formula & case & theory & remark & reactive adsorption energy from the gas (negative if exothermic) [eV] \\
\hline
BCl3 adsorbed at the a-SiO2 surface with an F density of 4.1 per nm² & coverage 0.69 per nm², reacted: split into BCl2 (on O) and Cl (on Si), 1 B-Cl bond opened & RPBE-D3//r2SCAN+rVV10 & not checked against measurements; one small patch, and a learned potential made the glass; the surface is metastable, as it has a lower form; other products may be lower & -1.22 \\